DFT results

compound & symmetry & system & functional & remark & result & observed \\
\hline
WSSe & Pm & neutral S vacancy (site 4 of 4), 24-atom cell, from the pure elements & optB88-vdW & doubtful: it includes the strain energy of another functional's geometry & E_form 3.49 eV & - \\
NiH & Fm-3m & neutral H vacancy, 32-atom cell, H-rich & PBEsol & - & E_form 0.37 eV & - \\
Mg5Zn2O7 & C2/m & neutral H interstitial, 42-atom cell, from the pure elements & PBE & - & E_form 2.85 eV & - \\
TiSnS4 & Imma & (110) surface, 10.0 Å film & HSE06 & - & calculated direct band gap 1.693 eV & - \\
Ta3Nb2WC6 & P-62m & - & LDA & - & mean atomic volume 11.0 Å³ per atom & - \\
(110)-oriented rock-salt cadmium sulfide surface & #225 & 17.2 Å film & PBEsol & - & average nearest-neighbor distance 2.639 Å; geometric slab thickness excluding atomic radii 15.35 Å; shortest interatomic contact 2.572 Å & - \\
IrCuAl2 & P4/mmm & (110) surface, 10.5 Å film & PBEsol & - & average nearest-neighbor distance 2.527 Å; geometric slab thickness excluding atomic radii 8.758 Å; shortest interatomic contact 2.464 Å & - \\
ordered Ga0.5Al0.5Te & #156 & two-dimensional (2D) nanosheet, 3 layers & PBE+D3 & doubtful & CBM depth below vacuum 3.77 eV & - \\
In2GaSe2S & - & two-dimensional (2D) nanosheet & PET-MAD-S 1.6 (machine-learned potential) & - & mixing energy relative to isostructural In2GaSe3 and In2GaS3 sheets 1.641 meV/atom & - \\
(100)-oriented ordered W0.5Mo0.5 surface & #65 & 9.4 Å film & PBE & - & density of states within about 0.2 eV of the Fermi energy 1.010 states/eV per atom & - \\
β-tridymite silica & #194 & - & PBE & - & formation enthalpy -2.79 eV/atom & SiO2 (alpha, P3121): formation enthalpy = -910.94 kJ/mol (298 K) \\
Si3C & Imm2 & B substituting for Si (site 1 of 3), 8.33% B & revPBE & - & density of states within about 0.4 eV of the Fermi energy 0.102 states/eV per atom & - \\
(10-10)-oriented wurtzite indium antimonide surface & #186 & 15.9 Å film & PW91 & - & valence band maximum below the vacuum level 4.38 eV & InSb (F-43m): ionisation energy = 4.77 eV (photothreshold) \\
theta-alumina & - & - & SevenNet-0+D3(BJ) (machine-learned potential) & - & formation enthalpy -3.11 eV/atom & Al2O3 (phase not stated): formation enthalpy = -1670 kJ/mol, or -3.462 eV/atom (298 K) \\
Ge13Si & #160 & - & SevenNet-l3i5 (machine-learned potential) & - & formation enthalpy 0.00 eV/atom & - \\
ordered Hf0.5Zr0.5S0.5Se1.5 & #156 & neutral Zr_{Se} (site 2 of 3), 24-atom cell & PBE+D3(BJ) & doubtful: the moment doesn't fit the electron count, so bands are partly filled on this k-mesh & calculated energy of the lowest unoccupied state relative to the highest occupied state 0.000 eV & - \\
Ti3CrN4 & #123 & Cl_{N} (next to 6 Ti), 1 in 16 & PET-OMat-S (machine-learned potential) & - & substitution energy E_sub 3.85 eV & - \\
ordered RbTa0.5Nb0.5O3 & #107 & - & SCAN & doubtful: it includes the strain energy of another functional's geometry & ΔH_mix relative to RbNbO3 (P4mm) and RbTaO3 (P4mm) 0.595 meV/atom & - \\
Cs3BrI2 & #65 & - & MACE-MPA-0 (machine-learned potential) & - & mean atomic volume 48.0 Å³ per atom & - \\
Mg5ZnO6 & C2/m & (100) surface, 6.3 Å film & vdW-DF2 & doubtful: it includes the strain energy of another functional's geometry & surface energy γ 0.91 J/m2 & - \\
In5NAs4 & #8 & - & r2SCAN & - & unit-cell edge length a 7.226 Å; cell length b 4.172 Å; c-axis lattice parameter 17.26 Å & - \\
HfSn2S4Se2 & #156 & - & PBE+D3(BJ) & - & unit-cell edge length a 3.695 Å; c-axis lattice parameter 17.67 Å & - \\
(110)-oriented TaWMo2 surface & #225 & 9.1 Å film & PBEsol & - & density of states within about 0.2 eV of the Fermi energy 0.746 states/eV per atom & - \\
3R-MoSSe & - & two-dimensional (2D) nanosheet, 1 layer & PBE+D3(BJ) & doubtful & CBM depth below vacuum 4.30 eV & - \\